DFT results

MgAu2In (Pmmn), 197Au Mössbauer parameters / r2SCAN / Au Mössbauer ΔE_Q 0.25 mm/s / electric field gradient (EFG) V_zz at gold nuclei 2.34 ×10²¹ V/m² / quadrupole asymmetry parameter for gold 0.19
PtCu9Au2 (P4/mmm), 197Au Mössbauer parameters / r2SCAN / Au Mössbauer ΔE_Q -0.05 mm/s
TiRhIrGe (I-4m2), 193Ir Mössbauer parameters / r2SCAN / Ir Mössbauer ΔE_Q -0.02 mm/s / electric field gradient (EFG) V_zz at iridium nuclei -0.116 ×10²¹ V/m² / quadrupole asymmetry parameter for iridium 0.00
SrIrGe2Si (I4mm), 193Ir Mössbauer parameters / r2SCAN / Ir Mössbauer ΔE_Q -0.53 mm/s / electric field gradient (EFG) V_zz at iridium nuclei -3.42 ×10²¹ V/m² / quadrupole asymmetry parameter for iridium 0.00